Simulation summary

At the r2SCAN+rVV10 level, C8H20Cl2CoN4O4 (P-1) shows an electron mass (at 14° from c) of 16 m_e and an electron mass (at 15° from a) of 46 m_e. According to r²SCAN, AuIrS2 (P63/mmc) has an electron mass (in the ab plane) of 0.49 m_e and an electron mass (along c) of 0.33 m_e. At the r²SCAN level, LuP2RbS6 (P-1) shows an electron mass (at 7° from [011]) of 0.87 m_e, an electron mass (at 28° from a) of 2.3 m_e and an electron mass (at 9° from [1−11]) of 3.0 m_e. At the r2SCAN+rVV10 level, B2K2Se7 (C2/c) shows an electron mass (at 14° from the normal to the bc plane) of 0.28 m_e, an electron mass (at 14° from c) of 1.9 m_e and an electron mass (along b) of 6.3 m_e. According to r²SCAN, Ca5Ge2P6 (Pbam) has an electron mass (along c) of 0.11 m_e, an electron mass (along b) of 0.16 m_e and an electron mass (along a) of 0.73 m_e. At the r2SCAN+rVV10 level, C11H10CrO3 (P21/m) shows an electron mass (at 4° from c) of 2.4 m_e, an electron mass (along b) of 2.7 m_e and an electron mass (at 4° from the normal to the bc plane) of 3.5 m_e. At the r²SCAN level, gugiaite (BeCa2O7Si2) shows an electron mass (in the ab plane) of 0.50 m_e and an electron mass (along c) of 0.58 m_e. At the r2SCAN+U+rVV10 level, Cl2IMnNa (P21/m) shows an electron mass (along b) of 9.3 m_e and an electron mass (at 22° from [101]) of 35 m_e. According to r2SCAN+rVV10, Cl3IPdTl2 (Amm2) has an electron mass (along c) of 0.44 m_e, an electron mass (along b) of 0.60 m_e and an electron mass (along a) of 3.8 m_e. According to r²SCAN, Cs3H8Re (I-42m) has an electron mass (in the ab plane) of 0.89 m_e and an electron mass (along c) of 25 m_e. According to r2SCAN+rVV10, Cs3Sb2Sc (Ibam) has an electron mass (along a) of 0.60 m_e, an electron mass (along b) of 0.89 m_e and an electron mass (along c) of 1.1 m_e. According to r2SCAN+rVV10, Br6K5Tl (C2/m) has an electron mass (at 3° from a) of 0.67 m_e, an electron mass (along b) of 0.69 m_e and an electron mass (at 3° from the normal to the ab plane) of 2.7 m_e.